- [La(H2O)9]³⁺ complex in water, tricapped trigonal prismatic, singlet: B3LYP-D4/C-PCM with 12 explicit outer waters mean La–O(H2O) bond length 2.680 Å, mean number of hydrogen bonds accepted from the solute by outer-shell water molecules 17, mean H-bond count with outer waters (solute as acceptor) 5.5